{"compound": "NiCu2SiS4", "space_group": "Fmm2", "system": "(112) slab", "method": "r²SCAN", "surface energy [J/m²]": 0.63}
{"compound": "CuVO3 (copper vanadium oxide)", "space_group": "C2/m", "system": "(20-1) slab", "method": "r²SCAN", "ionization energy [eV]": 5.70}